Computed values

rhombohedral LaCo2Al (No. 166) was studied in DFT (r2SCAN), where its V/N equals 19.9 Å^3/atom.

trigonal FeCo5 (No. 164) was studied in DFT (r2SCAN), where its per-atom electron population of the occupied Fe(3d) states equals 6.7, its centre of gravity of the occupied Fe 3d states with respect to the Fermi energy equals -3.33 eV, its per-atom electron population of the occupied Co(3d) states equals 7.7 and its centre of gravity of the occupied Co 3d states with respect to the Fermi energy equals -3.21 eV.

Within DFT (r2SCAN), CaTl3 (Pm-3m) is found to have an imaginary part of the interband dielectric function at 0.5 eV of 131, an imaginary part of the interband dielectric function at 0.75 eV of 54, an imaginary part of the interband dielectric function at 1 eV of 34, an imaginary part of the interband dielectric function at 1.25 eV of 25, an imaginary part of the interband dielectric function at 1.5 eV of 16 and an imaginary part of the interband dielectric function at 2 eV of 6.4.

Within hybrid DFT (HSE06), tetragonal BaLaS2F (No. 129) is found to have a calculated band gap Eg of 1.24 eV.

Pd6Ag2Sn (C2/m) was studied in DFT (r2SCAN), where its ratio of absorption cross-section to particle volume for a small sphere suspended in water at wavelengths of 400 to 700 nm equals 21 μm²/μm³ and its ratio of absorption cross-section to particle volume for a small sphere suspended in water at wavelengths of 700 to 1350 nm equals 5.1 μm²/μm³.

monoclinic Na2Ni3F8 (No. 12) was studied in r2SCAN+U, where its width of the fully spin-polarized energy window below the VBM equals 0.05 eV and its opposite-spin conduction band edge above the CBM equals 0.31 eV.

Within r2SCAN shifted to the HSE06 gap, monoclinic Ga2Ti2O7 (No. 14) is found to have an optical absorption edge at 1 μm⁻¹ (direct transitions only) of 5.29 eV, a calculated absorption onset relative to the band gap of 0.26 eV, an optical absorption edge at 10 μm⁻¹ (direct transitions only) of 5.62 eV, a direct contribution to the absorption coefficient at 589 nm of 0.00 per μm and an ideal solar cell efficiency for a 0.5 μm thick absorber with direct absorption only of 0.0 %.

The 99Ru Mössbauer spectrum of tetragonal ordered Hf0.8Zr0.2Ru (No. 123) was studied in DFT (r2SCAN), where its average isomer shift relative to Ru metal equals -0.09 mm/s.

Within DFT (r2SCAN), tetragonal Y2RhPt3Al4 (No. 115) is found to have a ΔHf of -1.18 eV per atom.

Within hybrid DFT (HSE06), GdBi4O8 (Cm) is found to have an effective mass of electrons of 1.00 mₑ.

Within DFT (r2SCAN), Sr3Ga2 (P4/mbm) is found to have a ρλ along the worst axis of 34.3 ×10⁻¹⁶ Ω m² and a spin polarization of the current of -12 %.

BaSrIn2Cl6 (R3) was studied in r2SCAN+rVV10, where its average Bader charge of Ba equals 1.60 e, its average Bader charge of Sr equals 1.63 e, its average Bader charge of In equals 0.76 e and its average Bader charge of Cl equals -0.79 e.

Within r2SCAN + SOC, triclinic C9H15NO4 (No. 2) is found to have a valence-band spin splitting Δv of 0.00 meV, a VB spin-splitting coefficient α of 0.00 eV Å, a spin-orbit-induced spin splitting in the conduction band of 0.00 meV and a conduction-band spin-splitting coefficient α of 0.00 eV Å.

Within DFT (r2SCAN), MgCuAl (Imma) is found to have an elastic modulus c11 of 189 GPa, an elastic modulus c12 of 26.8 GPa, an elastic modulus c13 of 54.8 GPa, an elastic modulus c22 of 181 GPa, an elastic modulus c23 of 64.5 GPa and an elastic modulus c33 of 163 GPa.

tetragonal Ta2Mo3 (No. 123) was studied in DFT (r2SCAN) (remark: metallic, and in good metals electrons carry most of the heat), where its B/G equals 2.61, its P-wave velocity VP equals 5.35 km s⁻¹, its sound velocity vT (shear mode) equals 2.69 km s⁻¹, its Debye velocity equals 3.02 km s⁻¹, its θD equals 354 K and its κ_min equals 0.92 W m-1 K-1.

Within DFT (r2SCAN), orthorhombic YMg5Rh6 (No. 65) is found to have a V/N of 15.6 Å^3/atom.

triclinic KTlF3 (No. 2) was studied in DFT (r2SCAN), where its E_above_hull equals 39 meV/atom, its cohesive energy (E_coh) equals 3.53 eV per atom, its ρ equals 5.12 g/cm³ and its formation energy with SOC equals -2.382 eV per atom.

Within r2SCAN+rVV10, La4AgSe2S (P2/m) is found to have an average Bader charge of Ag of -1.53 e, an average Bader charge of La of 1.52 e, an average Bader charge of Se of -1.49 e and an average Bader charge of S of -1.57 e.

CoInTiSe3 (P21/m) was studied in DFT (r2SCAN), where its elastic shear modulus equals 20.0 GPa, its E equals 48.9 GPa, its negative ratio of transverse to axial strain equals 0.22, its ρ equals 5.54 g/cm³, its bulk modulus equals 25.5 GPa and its universal anisotropy equals 1.7.

hexagonal HfZr5Al3 (No. 193) was studied in DFT (r2SCAN), where its Al quadrupolar coupling magnitude equals 2.31 MHz and its highest ν_NQR(Al) equals 0.665 MHz.

Within DFT (r2SCAN), monoclinic Hf3Ga2Al4 (No. 12) is found to have a real part of the dielectric constant at a wavelength of 633 nm of 3.6 and an imaginary part of the dielectric function at 633 nm of 23.

monoclinic K2CeScSe4 (No. 10) was studied in hybrid DFT (HSE06), where its calculated band gap Eg equals 2.49 eV.

hexagonal K3NdSi2O7 (No. 193) was studied in DFT (r2SCAN), where its distance between the nearest silicon and oxygen atoms equals 1.62 Å, its distance between the nearest neodymium and oxygen atoms equals 2.34 Å and its distance between the nearest potassium and oxygen atoms equals 2.77 Å.

hexagonal LaCu2Zn3 (No. 191) was studied in DFT (r2SCAN), where its per-atom electron population of the occupied Zn(3d) states equals 10 and its centre of gravity of the occupied Zn 3d states with respect to the Fermi energy equals -7.39 eV.